DFT results

VWZn intermetallic (P3m1) by r2SCAN => E_f 0.14 eV per atom
lanthanum chromium aluminum oxide LaCr2AlO6 (R3) by WC (remark: not the ground state; doubtful: it includes the strain energy of another functional's geometry) => E_f -2.75 eV per atom
BaSbAs (P21/m) by MACE-MPA-0 (machine-learned potential) => E_f -0.78 eV per atom
Mg2Cd5STe6 (Cm) by HSE06 => E_f -0.73 eV per atom
CrRh (Pmma) by WC (remark: doubtful: it includes the strain energy of another functional's geometry) => E_f -0.09 eV per atom
SPF3 (Pnma) by rev-vdW-DF2 => E_f -0.78 eV per atom
Fe3Au8 intermetallic (C2/m) by PBEsol => E_f 0.12 eV per atom
Ti4SnC2Se (P-6m2) by RPA@r²SCAN => E_f -0.97 eV per atom
cubic perovskite BaVO3 by r2SCAN => E_f -3.00 eV per atom
Y4N2STeSe (P-1), P-1 order with 80% unlike pairs by SevenNet-l3i5+D3(BJ) (machine-learned potential) => E_f -1.88 eV per atom
Mo2NbW5 (Cmmm) by PBEsol => E_f -0.03 eV per atom
yttrium lithium germanide Y3Li4Ge4 (Immm) by PBEsol => E_f -0.72 eV per atom